Computed values

1T-tantalum disulphide (P-3m1), two-dimensional crystal, 2-layer slab
functional: rVV10
density of states within about 0.2 eV of the Fermi energy: 0.555 states/eV per atom

titanium(II) selenide (Pnma), (100) face, 16.0 Å thick
functional: DFT (PBE)
remark: doubtful: the cells may differ in a second way, such as a distortion that only some of them made, so their differences needn't come from the stated change
density of states within about 0.2 eV of the Fermi energy: 0.817 states/eV per atom

cobalt metal, film, in (111) orientation,, slab thickness of about 8 Å
functional: DFT-LDA
density of states within about 0.2 eV of the Fermi energy: 0.860 states/eV per atom
spin polarization P close to the Fermi level: -62.60 %
maximum local spin moment: 1.729 Bohr magnetons

CoCuAl (F-43m), (110) surface, 7.9 Å film
functional: DFT (r2SCAN)
remark: doubtful: the cells may differ in a second way, such as a distortion that only some of them made, so their differences needn't come from the stated change
density of states within about 0.2 eV of the Fermi energy: 0.453 states/eV per atom
spin polarization P close to the Fermi level: -37.61 %
maximum local spin moment: 1.840 Bohr magnetons

WMo (P21/m), (001) surface, 10.4 Å film
functional: DFT-LDA
density of states within about 0.2 eV of the Fermi energy: 0.755 states/eV per atom

CuBiOTe (P4/nmm)
functional: PBE+D3(BJ)
remark: doubtful
density of states within about 0.2 eV of the Fermi energy: 0.076 states/eV per atom

AuCuAl2 (P21/m), (100) surface, 18.6 Å film
functional: DFT-LDA
density of states within about 0.2 eV of the Fermi energy: 0.252 states/eV per atom

MnFeCo (P3m1)
functional: DFT-LDA
density of states within about 0.2 eV of the Fermi energy: 1.351 states/eV per atom
mean carrier speed at the Fermi energy: 2.983 10⁵ m/s

In3TeSeS (P3m1), (11-20) face, 6.2 Å thick
functional: DFT (PBE)
density of states within about 0.2 eV of the Fermi energy: 0.189 states/eV per atom

LaRh2As2 (P4/nmm), (100) surface, 8.7 Å film
functional: DFT (PBE)
density of states within about 0.2 eV of the Fermi energy: 0.528 states/eV per atom

α-zirconium monosilicide (Pnma), (010) face, 7.5 Å thick
functional: DFT (PBEsol)
density of states within about 0.2 eV of the Fermi energy: 0.466 states/eV per atom

W2NbS5Se (Cm), two-dimensional crystal, 1-layer-thick film
functional: DFT-LDA
density of states within about 0.2 eV of the Fermi energy: 0.399 states/eV per atom